DFT results

r²SCAN with a full core hole predicts that an O atom (neighbours Zn at 2.01 Å (which has 4 O), Ga at 2.02 Å (3 O), In at 2.21 Å (5 O), In at 2.21 Å (4 O); 2.51 Å from the defect) at an O vacancy (charge 0; the missing O was bonded to 2 In and 1 Ga; nearest metals Ga at 1.4 Å, In at 1.7 Å, In at 2.3 Å, Ga at 3.3 Å and Zn at 3.8 Å) in a-InGaZnO4 at a low density of 4.75 g/cm³ (1 eV broadening, energy scale calibrated to ZnO's measured peak) (remark: such values missed their lab check; a learned potential made the glass) has a X-ray absorption peak energy E_p (O K edge, 5th of 5 peaks) of 544.0 eV.